Calculated properties

When chalcopyrite BeSiAs2 (I-42d) is calculated with derived from AMSET without the carriers' screening of phonons (r2SCAN's bands fitted to HSE06's, with spin-orbit coupling), and from the phonons' Boltzmann equation (r2SCAN), the ZT_max (n-type, T = 600 K, κ_ph scaled from 300 K) is 0.063.